DFT results

YAlS3 in R-3c, at 2.5 GPa | SCAN (remark: doubtful: it includes the strain energy of another functional's geometry) | enthalpy with the Pm-3m phase taken as zero: -357.2 meV/atom
tetragonal strontium tin oxide in I4/mcm, pressure: 7.5 GPa | revPBE+D3(BJ) (remark: doubtful: it includes the strain energy of another functional's geometry) | enthalpy with the Pm-3m phase taken as zero: -52.01 meV/atom
tellurium (Te) in P3_221, pressure: 4 GPa | WC (remark: doubtful: it includes the strain energy of another functional's geometry) | enthalpy with the Pm-3m phase taken as zero: -0.72 meV/atom